r2SCAN+rVV10 gives tricarbonyl(2,3-dimethylbutadiene)ruthenium adsorbed on hydroxylated monoclinic ZrO2(-111), with 4.5 bridging OH per nm² (adsorbed without dissociation, 0.75/nm²) a shortest bond length between an H atom of the adsorbate and an Zr atom of the surface of 2.51 Å.